Computed values

## KNa2LaBr6 [R3]
r2SCAN+rVV10 shifted to the HSE06 gap results
refractive index at 589 nm (E ⊥ c): 1.72
nc(589 nm): 1.71

## YAgSeS [Cmm2]
r2SCAN meta-GGA results
conduction-band effective mass: 0.42 m_0

## Co4ScCa [F-43m]
r2SCAN meta-GGA results
interband part of Im ε(ω) at a photon energy of 0.5 eV: 27
interband part of Im ε(ω) at a photon energy of 0.75 eV: 41
interband part of Im ε(ω) at a photon energy of 1 eV: 63
interband part of Im ε(ω) at a photon energy of 1.25 eV: 48
interband part of Im ε(ω) at a photon energy of 1.5 eV: 28
interband part of Im ε(ω) at a photon energy of 2 eV: 24

## MnYSrS4 [P-1]
r2SCAN meta-GGA results
avg. Bader vol. (Sr): 18.9 Å3
avg. Bader vol. (Y): 14.7 Å3
avg. Bader vol. (Mn): 11.5 Å3
avg. Bader vol. (S): 29.7 Å3

## VRhAs [Pnma]
r2SCAN meta-GGA results
modulus of rigidity (G): 87.1 GPa
elastic modulus (E): 223 GPa
Poisson ratio (ν): 0.28
volumetric mass density: 8.62 g/cc
K: 168 GPa
universal anisotropy factor AU: 0.11

## CrCa2H6 [Fm-3m]
r2SCAN meta-GGA results
color coordinate L*: 45
CIELAB a* (+ red, − green): 1
CIELAB b*: -4
chroma (C*ab): 4

## Sn4CoSc [I4/mcm]
r2SCAN meta-GGA results
Fermi-level DOS including spin-orbit effects: 0.42 per eV per atom

## ScLa3O6 [Cmc2_1]
HSE06 hybrid DFT results
calculated bandgap energy: 5.42 eV

## MoCoIr2 [Cmcm]
r2SCAN meta-GGA results
plasma energy: 3.27 eV
rms electron group velocity at EF: 3.27 ×10⁵ m/s
ρ0λ product: 16.2 ×10⁻¹⁶ Ω m²
minimum plasma energy ħω_p: 3.24 eV
ωp,max: 3.31 eV
product of resistivity and electron mean free path along the most favourable axis: 15.9 ×10⁻¹⁶ Ω m²

## InCaBr3 [Cmcm]
r2SCAN+rVV10 results
indium 5s occupation number per atom: 1.9
centre of gravity of the occupied In 5s states with respect to the top of the valence band: -2.18 eV
indium 5p occupation number per atom: 0.8
bromine 4p occupation number per atom: 5.6
centre of gravity of the occupied Br 4p states with respect to the top of the valence band: -2.27 eV

## Pt8CoW2 [C2/m]
r2SCAN meta-GGA results
abs(m_spin) on Co (SOC): 2.20 μB
net spin magnetic moment including spin–orbit interaction: 2.28 μB per formula unit

## Al5GaRh6 [Cmmm]
r2SCAN meta-GGA results
Rh 4d partial density of states at the Fermi level per eV per Rh atom: 0.31
Ga 4s partial density of states at the Fermi level per eV per Ga atom: 0.006
Ga 4p partial density of states at the Fermi level per eV per Ga atom: 0.14
Al 3p partial density of states at the Fermi level per eV per Al atom: 0.13

## FePdSi [P4/nmm]
r2SCAN meta-GGA results
net magnetization: 0.65 Bohr magnetons per atom

## matlockite-type PbBrF
HSE06 hybrid DFT results
calculated bandgap energy: 3.52 eV

## La2MgIr4Si3 [P-4m2]
r2SCAN meta-GGA results
interband part of Im ε(ω) at a photon energy of 0.5 eV: 26
interband part of Im ε(ω) at a photon energy of 0.75 eV: 27
interband part of Im ε(ω) at a photon energy of 1 eV: 24
interband part of Im ε(ω) at a photon energy of 1.25 eV: 25
interband part of Im ε(ω) at a photon energy of 1.5 eV: 20
interband part of Im ε(ω) at a photon energy of 2 eV: 15

## Pb5Ge3O11 [P-6]
r2SCAN meta-GGA results
average Pb Bader charge: 1.40 e
average Ge Bader charge: 2.42 e
average O Bader charge: -1.30 e

## Sn2PtSc2 [C2/m]
r2SCAN meta-GGA results
elastic stiffness C46: 1.9 GPa

## CdPt5As [P4/mmm]
r2SCAN meta-GGA results
interband part of Im ε(ω) at a photon energy of 3 eV: 13
interband part of Im ε(ω) at a photon energy of 5 eV: 6.3

## TiNp2K2S6 [C2/m]
r2SCAN+rVV10 results
Fermi-level DOS including spin-orbit effects: 0.36 per eV per atom

## Rh3HfSc2Si3 [Amm2]
r2SCAN meta-GGA results
elastic stiffness C11: 253 GPa
elastic stiffness C12: 130 GPa
elastic stiffness C13: 143 GPa
elastic stiffness C22: 303 GPa
elastic stiffness C23: 100 GPa
elastic stiffness C33: 291 GPa

## Mn6Ta7 [R-3m]
r2SCAN meta-GGA results
Ta 5d partial density of states at the Fermi level per eV per Ta atom: 0.71
Mn 3d partial density of states at the Fermi level per eV per Mn atom: 0.70

## MnNaAsO4 [Pnma]
r2SCAN+U results
EFG Vzz (Na): 1.18 ×10²¹ V/m²
electric field gradient asymmetry η at the sodium nucleus: 0.36
absolute value of eQV_zz/h at the sodium nucleus: 2.97 MHz
highest-frequency Na NQR line: 1.52 MHz
EFG Vzz (Mn): 4.12 ×10²¹ V/m²
electric field gradient asymmetry η at the manganese nucleus: 0.21

## RuMg2LaBa [P4/mmm]
r2SCAN meta-GGA results
bulk modulus K: 39 GPa

## Zr3Co8Au [P3m1]
r2SCAN meta-GGA results
Fermi-level DOS including spin-orbit effects: 1.01 per eV per atom